DFT results

Within r2SCAN, Ga$_{5}$Ni$_{2}$Y [Immm] is found to have an average Bader charge of Y of 1.73 e, an average Bader charge of Ni of -0.78 e and an average Bader charge of Ga of -0.03 e.
Within r2SCAN, BaBiO(BO3) [Pnma] is found to have an elastic shear modulus of 30.6 GPa, an elastic modulus of 77.3 GPa, a ν of 0.26, a mass per unit volume of 6.46 g cm⁻³, a bulk modulus of elasticity of 50.6 GPa and an elastic anisotropy index Aᵁ of 1.1.
Within r2SCAN shifted to the HSE06 gap, Sr2InIrO6 [P21/c] is found to have a calculated energy difference ΔE (absorption onset minus band gap) of 0.07 eV, a direct-transition absorption onset at α = 10 × 10⁴ cm⁻¹ of 1.61 eV, a coefficient of direct absorption for 589 nm light of 14 per μm and an ideal PCE at 0.5 μm absorber thickness (direct transitions only) of 27.8 %.
CrAlAsO$_{6}$ [P$\bar{3}$1c] was studied in r2SCAN+U, where its plasma frequency equals 1.65 eV, its rms electron group velocity at E$_{F}$ equals 2.10 ×10⁵ m/s, its electrical resistivity times electron MFP equals 41.2 ×10⁻¹⁶ Ω m², its ħω_p,min equals 1.20 eV, its ħω_p (max) equals 2.30 eV and its ρλ product along the best axis equals 23.6 ×10⁻¹⁶ Ω m².
CdFeTiP$_{3}$O$_{12}$ [R3c] was studied in r2SCAN+U, where its principal EFG component V$_{zz}$ at the Cd site equals -9.00 ×10²¹ V/m², its asymmetry parameter of the electric field gradient at Cd equals 0.00, its principal EFG component V$_{zz}$ at the Fe site equals 1.50 ×10²¹ V/m², its asymmetry parameter of the electric field gradient at Fe equals 0.00, its principal EFG component V$_{zz}$ at the Ti site equals 0.12 ×10²¹ V/m² and its asymmetry parameter of the electric field gradient at Ti equals 0.00.
Within r2SCAN, Ga$_{4}$Rh$_{5}$Ta [P4/mmm] is found to have an ε$_{2}$^inter(0.5 eV) of 37, an ε$_{2}$^inter(0.75 eV) of 27, an ε$_{2}$^inter(1 eV) of 26, an ε$_{2}$^inter(1.25 eV) of 29, an ε$_{2}$^inter(1.5 eV) of 27 and an ε$_{2}$^inter(2 eV) of 18.
Cs2TiBr4Cl2 [C2/m] was studied in r2SCAN+rVV10, where its conduction-band effective mass equals 4.50 m₀.
Within r2SCAN, In$_{2}$PtSr [Cmcm] is found to have a calculated band gap in the presence of spin-orbit coupling of 0.00 eV.